Simulation summary

- non-crystalline Al<sub>2</sub>O<sub>3</sub>-ZrO<sub>2</sub> (36.1 mol% ZrO<sub>2</sub>, balance Al<sub>2</sub>O<sub>3</sub>): DFT (r2SCAN) (remark: a learned potential made the glass) zero-frequency dielectric constant 12.597
- non-crystalline Te<sub>42</sub>Sb<sub>35</sub>Se<sub>23</sub>: DFT (r2SCAN) (remark: a learned potential made the glass) zero-frequency dielectric constant 41.465
- non-crystalline Ta<sub>2</sub>O<sub>5</sub>-TiO<sub>2</sub> (molar ratio 47.1:52.9): DFT (r2SCAN) (remark: a learned potential made the glass) zero-frequency dielectric constant 22.774
- non-crystalline Se<sub>37</sub>Ge<sub>33</sub>S<sub>30</sub>: DFT (r2SCAN) (remark: a learned potential made the glass) zero-frequency dielectric constant 7.675
- amorphous Sn49In34Mg17 oxide: DFT (r2SCAN) (remark: a learned potential made the glass) zero-frequency dielectric constant 13.306
- amorphous Si38B34Al28 oxide: DFT (r2SCAN) (remark: a learned potential made the glass) zero-frequency dielectric constant 4.287
- non-crystalline Si<sub>0.84</sub>B<sub>0.1</sub>La<sub>0.06</sub>O<sub>0.47</sub>N<sub>0.96</sub>: DFT (r2SCAN) (remark: a learned potential made the glass) zero-frequency dielectric constant 8.026
- amorphous Si63La37 oxynitride with 22% N: DFT (r2SCAN) (remark: a learned potential made the glass) zero-frequency dielectric constant 13.192
- non-crystalline SiO<sub>2</sub>-ZrO<sub>2</sub> (39 mol% ZrO<sub>2</sub>, balance SiO<sub>2</sub>): DFT (r2SCAN) (remark: a learned potential made the glass) zero-frequency dielectric constant 8.425
- non-crystalline SiO<sub>2</sub>-MgO (molar ratio 61:39): DFT (r2SCAN) (remark: a learned potential made the glass) zero-frequency dielectric constant 5.852
- non-crystalline HfO<sub>2</sub>-Al<sub>2</sub>O<sub>3</sub>-La<sub>2</sub>O<sub>3</sub> (molar ratio 62.1:22.8:15.2): DFT (r2SCAN) (remark: a learned potential made the glass) zero-frequency dielectric constant 18.007
- non-crystalline Al<sub>0.58</sub>Sr<sub>0.42</sub>O<sub>0.62</sub>N<sub>0.45</sub>: DFT (r2SCAN) (remark: a learned potential made the glass) zero-frequency dielectric constant 12.334
- amorphous As46Se19Te19S16: DFT (r2SCAN) (remark: a learned potential made the glass) zero-frequency dielectric constant 12.596
- non-crystalline SiO<sub>2</sub>-Al<sub>2</sub>O<sub>3</sub>-B<sub>2</sub>O<sub>3</sub> (molar ratio 71.8:19.2:9): DFT (r2SCAN) (remark: a learned potential made the glass) zero-frequency dielectric constant 4.803
- non-crystalline Al<sub>0.49</sub>Si<sub>0.34</sub>La<sub>0.17</sub>O<sub>1.48</sub>N<sub>0.13</sub>: DFT (r2SCAN) (remark: a learned potential made the glass) zero-frequency dielectric constant 10.161
- non-crystalline SiO<sub>2</sub>-GeO<sub>2</sub>-SrO (molar ratio 70:20:10): DFT (r2SCAN) (remark: a learned potential made the glass) zero-frequency dielectric constant 5.470
- amorphous Si40Se60: DFT (r2SCAN) (remark: a learned potential made the glass) zero-frequency dielectric constant 6.628
- non-crystalline Hf<sub>0.67</sub>La<sub>0.18</sub>Y<sub>0.15</sub>O<sub>1.25</sub>N<sub>0.39</sub>: DFT (r2SCAN) (remark: a learned potential made the glass) zero-frequency dielectric constant 21.636
- non-crystalline SiO<sub>2</sub>-ZnO (molar ratio 63:37): DFT (r2SCAN) (remark: a learned potential made the glass) zero-frequency dielectric constant 6.571
- non-crystalline Al<sub>2</sub>O<sub>3</sub>-doped SiO<sub>2</sub> (13.6 mol% Al<sub>2</sub>O<sub>3</sub>): DFT (r2SCAN) (remark: a learned potential made the glass) zero-frequency dielectric constant 4.269
- non-crystalline Si<sub>0.91</sub>Al<sub>0.09</sub>O<sub>0.22</sub>N<sub>1.16</sub>: DFT (r2SCAN) (remark: a learned potential made the glass) zero-frequency dielectric constant 8.090
- amorphous Si60Mg21Ti12B7 oxide: DFT (r2SCAN) (remark: a learned potential made the glass) zero-frequency dielectric constant 6.092
- non-crystalline Zn<sub>0.67</sub>Ga<sub>0.26</sub>In<sub>0.07</sub>O<sub>1.165</sub>: DFT (r2SCAN) (remark: a learned potential made the glass) zero-frequency dielectric constant 12.255
- non-crystalline Si<sub>0.82</sub>Zr<sub>0.18</sub>O<sub>0.26</sub>N<sub>1.16</sub>: DFT (r2SCAN) (remark: a learned potential made the glass) zero-frequency dielectric constant 10.235